Ti₂Ni₃ (space group Cmcm) / r²SCAN / calculated band gap: 0.00 eV
ordered Mo₀.₅W₀.₅B₂ (space group R3m), 1 + 1 superlattice / GGA-PBEsol / calculated band gap: 0.00 eV